First-principles data

With r2SCAN+rVV10, we obtain for the reaction Si-O + CH3OH → Si-OCH3 + H-O of one molecule with one Si-O bond in OSG network (SiCOH) of composition Si32C16O48H32 whose bridging units are 25% CH2 (site selected for a low-energy activated complex, Si–O distance 1.64 Å, first shell of 3 O and 1 C for the attacked Si and 2 Si for the leaving O, Si–O–Si = 131°) (remark: this method missed its lab check on reaction energies; the glass is a bond-switching model) a Δ_rG at 25 °C and gas partial pressures of 1 bar each of 0.90 eV, a Δ_rG at 400 °C and gas partial pressures of 1 bar each of 1.61 eV and a Δ_rG at 900 °C and gas partial pressures of 1 bar each of 2.51 eV. Calculations on the reaction Si-OH + HBr → Si-Br + H2O of one molecule with one Si-OH bond in amorphous SiO2 with one OH group per six Si atoms (Si36O75H6 model) (for one reaction site picked to give a low-energy transition state, where O joining 1 H and 1 Si at 125° is displaced from Si bonded to 4 O, breaking a 1.61 Å bond) with r2SCAN+rVV10 (remark: this method missed its lab check on reaction energies; the glass is a bond-switching model) yield a reaction free energy ΔG (T = 25 °C, p = 1 bar for each gas, byproduct desorbed into the gas) of 0.63 eV, a reaction free energy ΔG (T = 400 °C, p = 1 bar for each gas, byproduct desorbed into the gas) of 0.61 eV and a reaction free energy ΔG (T = 900 °C, p = 1 bar for each gas, byproduct desorbed into the gas) of 0.61 eV. Calculations on the reaction Ta-N + H2S → Ta-SH + H-N of one molecule with one Ta-N bond in amorphous Ta3N5 (at one 2.06 Å bond picked for a low transition state, with the attacked Ta bonded to 6 N, and the leaving N to 3 Ta at angles of 100° and 144° to the bond) with r2SCAN+rVV10 (remark: this method missed its lab check on reaction energies; a learned potential made the glass; other bonds change too; the search is unsure in glasses with a metal; the molecule falls apart with no barrier; includes a lasting rearrangement of the glass; the search may have missed a lower form) yield a Δ_rG at 25 °C and gas partial pressures of 1 bar each of 1.20 eV, a Δ_rG at 400 °C and gas partial pressures of 1 bar each of 1.87 eV and a Δ_rG at 900 °C and gas partial pressures of 1 bar each of 2.71 eV. With r2SCAN+rVV10, we obtain for the reaction Si-O + NH3 → Si-NH2 + H-O of one molecule with one Si-O bond in Zn2SiO4 (amorphous) (attack on Si with 4 O ligands, at one bond of length 1.63 Å selected for a low TS, leaving O attached to 1 Si and 2 Zn at 112° and 141° relative to the bond) (remark: this method missed its lab check on reaction energies; a learned potential made the glass; other bonds change too; the search is unsure in glasses with a metal; the attacked bond doesn't fully break; includes a lasting rearrangement of the glass) a Δ_rG at 25 °C and gas partial pressures of 1 bar each of 0.81 eV, a Δ_rG at 400 °C and gas partial pressures of 1 bar each of 1.46 eV and a Δ_rG at 900 °C and gas partial pressures of 1 bar each of 2.29 eV. With r2SCAN+rVV10, we obtain for the reaction Si-O + CH3OH → Si-OCH3 + H-O of one molecule with one Si-O bond in H-free a-SiO_xC_y with 9 at.% C (cell composition Si42C10O64) (for one reaction site picked to give a low-energy product, where O joining 2 Si at 125° is displaced from Si bonded to 3 O and 1 C, breaking a 1.68 Å bond) (remark: this method missed its lab check on reaction energies; the glass is a bond-switching model) a Δ_rG at 25 °C and gas partial pressures of 1 bar each of -1.21 eV, a Δ_rG at 400 °C and gas partial pressures of 1 bar each of -0.57 eV and a Δ_rG at 900 °C and gas partial pressures of 1 bar each of 0.24 eV. Calculations on the reaction Si-H + NH3 → Si-NH2 + H2 of one molecule with one Si-H bond in hydrogenated amorphous silicon (a-Si:H) containing 10% hydrogen (H12Si108 supercell) (d(Si–H) = 1.5 Å, site selected for a low-lying TS, Si attacked (Si–H 1.50 Å, Si–Si 2.35, 2.36, 2.38 Å), H leaving (bonded to 1 Si)) with r2SCAN+rVV10 (remark: this method missed its lab check on reaction energies; a learned potential made the glass; some cells of the glass have a lower form) yield a reaction free energy ΔG (T = 25 °C, p = 1 bar for each gas, byproduct desorbed into the gas) of -0.44 eV, a reaction free energy ΔG (T = 400 °C, p = 1 bar for each gas, byproduct desorbed into the gas) of -0.35 eV and a reaction free energy ΔG (T = 900 °C, p = 1 bar for each gas, byproduct desorbed into the gas) of -0.28 eV. With r2SCAN+rVV10, we obtain for the reaction Si-H + H2S → Si-SH + H2 of one molecule with one Si-H bond in hydrogenated amorphous silicon carbide (SiC:H) with 42% H (modelled as Si40C44H60) (at one 1.51 Å bond picked as typical, with the attacked Si bonded to 1 H and 3 C, and the leaving H to 1 Si) (remark: this method missed its lab check on reaction energies; the glass is a bond-switching model) a reaction free energy ΔG (T = 25 °C, p = 1 bar for each gas, byproduct desorbed into the gas) of 0.65 eV, a reaction free energy ΔG (T = 400 °C, p = 1 bar for each gas, byproduct desorbed into the gas) of 0.81 eV and a reaction free energy ΔG (T = 900 °C, p = 1 bar for each gas, byproduct desorbed into the gas) of 0.97 eV. Calculations on the reaction Si-H + H2 → Si-H + H2 of one molecule with one Si-H bond in hydrogenated amorphous silicon carbonitride (SiCN:H) with 21% H (modelled as Si46N32C26H28) (at one 1.49 Å bond picked as typical, with the attacked Si bonded to 1 H, 2 N and 1 C, and the leaving H to 1 Si) with r2SCAN+rVV10 (remark: this method missed its lab check on reaction energies; the glass is a bond-switching model; this glass's gap and easiest reactions may be those of defects; an exchange, so it measures only a rearrangement of the glass) yield a reaction free energy ΔG (T = 25 °C, p = 1 bar for each gas, byproduct desorbed into the gas) of 0.00 eV, a reaction free energy ΔG (T = 400 °C, p = 1 bar for each gas, byproduct desorbed into the gas) of 0.00 eV and a reaction free energy ΔG (T = 900 °C, p = 1 bar for each gas, byproduct desorbed into the gas) of 0.00 eV. Calculations on the reaction Sr-O + NH3 → Sr-NH2 + H-O of one molecule with one Sr-O bond in SrTiO3 (amorphous) (low-product bond of 2.61 Å, the attacked Sr in 8-fold O coordination, the leaving O linked to 1 Ti and 3 Sr at 87°, 104° and 159° to the bond) with r2SCAN+rVV10 (remark: this method missed its lab check on reaction energies; a learned potential made the glass; other bonds change too; the search is unsure in glasses with a metal; the attacked bond doesn't fully break) yield a Δ_rG at 25 °C and gas partial pressures of 1 bar each of 0.67 eV, a Δ_rG at 400 °C and gas partial pressures of 1 bar each of 1.30 eV and a Δ_rG at 900 °C and gas partial pressures of 1 bar each of 2.08 eV. With r2SCAN+rVV10, we obtain for the reaction Ga-O + HBr → Ga-Br + H-O of one molecule with one Ga-O bond in Ga2O3 (amorphous) (representative scissile bond of 2.01 Å, attacked Ga center 6-fold coordinated by O, departing O 3-fold by Ga, angled 112° and 136° from that bond) (remark: this method missed its lab check on reaction energies; a learned potential made the glass; other bonds change too; the search is unsure in glasses with a metal; the molecule falls apart with no barrier; includes a lasting rearrangement of the glass) a Δ_rG at 25 °C and gas partial pressures of 1 bar each of 2.51 eV, a Δ_rG at 400 °C and gas partial pressures of 1 bar each of 3.14 eV and a Δ_rG at 900 °C and gas partial pressures of 1 bar each of 3.94 eV. With r2SCAN+rVV10, we obtain for the reaction Nb-O + H2 → Nb-H + H-O of one molecule with one Nb-O bond in Nb2O5 (amorphous) (attack at the Nb of one NbO7 unit, 1.89 Å bond taken as typical, leaving O shared by 2 Nb with a bridging angle of 139°) (remark: this method missed its lab check on reaction energies; a learned potential made the glass; other bonds change too; the search is unsure in glasses with a metal; reducing the cations instead may be far more favourable; the attacked bond doesn't fully break) a Δ_rG at 25 °C and gas partial pressures of 1 bar each of 1.81 eV, a Δ_rG at 400 °C and gas partial pressures of 1 bar each of 2.32 eV and a Δ_rG at 900 °C and gas partial pressures of 1 bar each of 3.01 eV. With r2SCAN+rVV10, we obtain for the reaction Ge-S + HCl → Ge-Cl + H-S of one molecule with one Ge-S bond in GeS2 (amorphous) (scissile bond of 2.14 Å chosen to give a low-energy product, attacked Ge center 3-fold coordinated by S, departing S 2-fold by Ge with a bond angle of 104°) (remark: this method missed its lab check on reaction energies; a learned potential made the glass; the molecule splits at another bond first; the attacked bond doesn't fully break) a Δ_rG at 25 °C and gas partial pressures of 1 bar each of -0.37 eV, a Δ_rG at 400 °C and gas partial pressures of 1 bar each of 0.21 eV and a Δ_rG at 900 °C and gas partial pressures of 1 bar each of 0.95 eV.